First-principles data

Crystal; Symmetry; Case; Method; Remark; Result
LaPd₂Ga; Pnma, no. 62; r2SCAN structure, axes c < b < a; LAK + Boltzmann transport with a constant relaxation time; "the same calculation in r2SCAN missed its lab check on Hall coefficients for a constant mean free path; a component's sign depends on the scattering that is assumed"; "ordinary low-field Hall coefficient R_H for B ∥ a at 295 K (negative for electrons) 5.17 ×10⁻¹⁰ m³/C; ordinary R_H at 295 K (H ∥ b, low-field limit, negative if electron-like) 2.10 ×10⁻¹⁰ m³/C; normal Hall coefficient at 295 K in a weak magnetic field parallel to c (negative for n-type conduction) 4.89 ×10⁻¹⁰ m³/C; ordinary Hall effect (OHE) coefficient averaged over orientations at 295 K (weak field, negative for electrons) 4.05 ×10⁻¹⁰ m³/C"
amorphous InGaZnO₄ (a-InGaZnO₄); -; "O atom (bonded to 2 Ga and 1 Zn; 2.89 Å from the defect) at an O vacancy holding two H (charge 0; as two H on metals; the missing O was bonded to 1 Ga and 2 Zn; nearest metals Zn at 1.5 Å, Zn at 2.7 Å, Zn at 2.8 Å, Zn at 3.5 Å and Ga at 3.5 Å)"; LAK on r2SCAN geometries; "such values missed their lab check; a learned potential made the glass; the structure isn't a minimum in HSE06; includes a lasting rearrangement of the glass"; oxygen-17 quadrupolar coupling C_Q 4.71 MHz
non-crystalline SiO₂; -; reaction Si-O + HBr → Si-Br + H-O of one molecule with one Si-O bond, at one 1.63 Å bond picked for a low transition state, with the attacked Si bonded to 4 O, and the leaving O to 2 Si at an angle of 122° to the bond; r2SCAN+rVV10; "a learned potential made the glass; rough, as the saddle's unstable mode wasn't resolved"; zero-point energy (ZPE) contribution to the transition state energy, referenced to the isolated molecule and the empty glass 0.12 eV
clean Ru(0001) surface; -; "reaction Ru(chd)(CO)3 → Ru(chd)(CO)3* (between the inhibitors; Ru(chd)(CO)3 = tricarbonyl(1,3-cyclohexadiene)ruthenium) at a full inhibitor layer of 3-hexyne (bound by hexyne → C6H9* + ½ H2; 3.2 per nm²), less one molecule per cell,, 1.57 nm² cell, gas at 10 Pa"; transition-state theory on optB88-vdW//r2SCAN+rVV10; "not checked against measurements; from a constrained structure, not a true saddle; the inhibitors move aside, over an unknown barrier; the top may be a constrained point on the way into the layer; with estimated vibrations"; "Arrhenius E_a of the reaction from the adsorbed state at 250 °C 0.59 eV; base-10 logarithm of the unimolecular rate constant from the adsorbed state in s⁻¹ at 250 °C 4.9; log10 of the reactive sticking coefficient at 250 °C -7.4"
O atom transfer from adsorbed cyclo[C(CH₂CH₃)(O)CHCHCHCH] to the Mo(110) surface to leave adsorbed EtCp; -; -; optB88-vdW//rev-vdW-DF2; the same calculation in rev-vdW-DF2 missed its lab check; E_a from the adsorbed reactant 0.22 eV
monoclinic HfO2; P21/c; Na on Hf's site, charge -2, spin 1/2, about C1 symmetry; DD-PBE0 on HSE06 geometries; this charge is never the stable one; "spin population summed over all Hf atoms -0.02 electrons; spin population summed over all Na atoms 0.01 electrons; spin population summed over all O atoms 1.01 electrons"
otherwise clean, 2×1-reconstructed (001) face of silicon with rebonded steps of type SB; -; reaction Cl* + H* → HCl(g) (recombinative desorption) at two neighbouring rebonded atoms at a step's foot (Ge-Cl and Ge-H), 4.73 nm² cell; RPBE//r2SCAN+rVV10; "not checked against measurements; a structure isn't fully relaxed; the steps were kept buckled, though a level form with spins is lower in some methods"; reaction energy to the separated products 1.47 eV
cubic GaAs; -; Se_As; DD-RSH-CAM; this method missed its lab check; "most positive thermodynamically stable charge state 1 e; lowest stable defect charge state 0.00 e"
the fcc Au(111) / bcc Mo(110) junction; -; listed from the bottom up, matched at 14:15 surface cells, strained by up to 1%, close-packed rows parallel; PBEsol + Landauer transport; "the same calculation in r2SCAN missed its lab check; an idealized interface"; "resistance-area product 1.81 fΩ m²; mean electron reflection probability for incidence from the lower Au 57.9 %; average probability that an electron coming from the upper Mo is reflected 70.6 %; ballistic Landauer conductance per unit area 0.3556 ×10¹⁵ S/m²"
the reaction MoF2* → MoF* + F* on Mo/N-terminated β-Mo2N(001); -; -; RPBE//rev-vdW-DF2; this method puts whole depositions too far uphill; reaction energy with each species adsorbed separately 0.02 eV
amorphous oxide with a metal composition of In:Ga:Zn = 1:1:4; -; "O atom (bonded to 4 Zn; 3.47 Å from the defect) at an O vacancy (charge 0; the missing O was bonded to 4 Zn; nearest metals Zn at 1.7 Å, Zn at 1.9 Å, Zn at 1.9 Å, Zn at 3.0 Å and In at 3.4 Å)"; r²SCAN; "not checked against measurements; a learned potential made the glass; with the core hole its sign may differ"; "O 1s binding energy shift in the initial-state approximation, relative to the O mean in the pristine film -0.02 eV; initial-state contribution to the O 1s binding energy shift, referenced to the same atom with no defect present -0.15 eV"
dimerized Si(100) (2×1) with a monolayer of H, one on each dimer atom; -; "C atom (in C7H7O; bonded to 3 C) of reacted benzaldehyde (turned into C7H7O (with H from the slab, on Si)), coverage 0.85 per nm²"; r2SCAN ΔSCF on r2SCAN+rVV10 geometries; "its lab check passed, but had no case like this; other products may be lower"; C 1s XPS binding energy referred to the vacuum level of the surface before adsorption and calibrated to a single measured peak 289.34 eV